{"formula": "C7H5Br2NO2", "sg": "P-1", "case": "external pressure of 1 GPa", "xc": "rVV10", "remark": "doubtful", "electron effective mass [m0]": 5.47}
{"formula": "ZrTiPt2Si2", "sg": "P-4m2", "xc": "N12", "electron effective mass [m0]": 0.52}
{"formula": "Cd2MgTe3", "sg": "C2", "xc": "TASK", "electron effective mass [m0]": 0.14}
{"formula": "SnHgRb2Se4", "sg": "I-42m", "xc": "DFT (r2SCAN)", "electron effective mass [m0]": 0.27}
{"formula": "TeAsI", "sg": "P21/m", "case": "+2.4% biaxial strain in the (100) plane", "xc": "HSE06+D3", "electron effective mass [m0]": 0.28}
{"formula": "C7H11NO4", "sg": "P21", "case": "at 1 GPa", "xc": "rVV10", "remark": "doubtful", "electron effective mass [m0]": 3.88}
{"formula": "Ag3GeF7", "sg": "R3m", "case": "uniaxial [11-20] strain of +3%, laterally clamped", "xc": "DFT (r2SCAN)", "electron effective mass [m0]": 0.47}
{"formula": "beta-FeSi2", "case": "under biaxial strain of -3% in the (010) plane", "xc": "DFT (r2SCAN)", "remark": "doubtful: two programs disagree under PBEsol", "electron effective mass [m0]": 4.43}
{"formula": "SnIrTiLi", "sg": "F-43m", "xc": "DFT (LDA)", "electron effective mass [m0]": 0.85}
{"formula": "C7H8Se", "sg": "P21", "xc": "rVV10", "electron effective mass [m0]": 1.52}
{"formula": "LiInO2", "sg": "P63/mmc", "xc": "DFT (LDA)", "electron effective mass [m0]": 0.32}
{"formula": "SnIrHfLi", "sg": "F-43m", "xc": "DFT (r2SCAN)", "electron effective mass [m0]": 4.79}